DFT results

When the neutral V$_\text{Hf}$ defect (site 2 of 2) in trigonal hafnium tantalum selenide (Hf$_3$TaSe$_8$) (space group P$\bar{3}$m1) (simulation box of 36 atoms) is calculated with HSE06+D3(BJ), the density of states within about 0.4 eV of the Fermi level is 0.352 states/eV per atom.
We ran SOGGA on trigonal zirconium ruthenium telluride (Zr$_6$RuTe$_2$) (space group P31m) and found that its density of states within about 0.4 eV of the Fermi level is 0.814 states/eV per atom.
When Li substituting for Ga (14-fold site) in ScCoGa3 (space group Pm-3m) (1 in 18) is calculated with DFT (r2SCAN), the density of states within about 0.4 eV of the Fermi level is 0.461 states/eV per atom.
When cubic intermetallic MnCo$_2$Zn (space group Fm$\bar{3}$m) is calculated with DFT (LDA), the density of states within about 0.4 eV of the Fermi level is 1.101 states/eV per atom, the spin polarisation near the Fermi level is 58.07 %, the largest spin moment on one atom is 2.192 μB, the magnetocrystalline anisotropy (positive for an easy axis) is 0.000 meV/atom, the magnetocrystalline anisotropy per volume (positive for an easy axis) is 0.000 MJ/m³ and the orbital moment of the most magnetic element is 0.018 μB.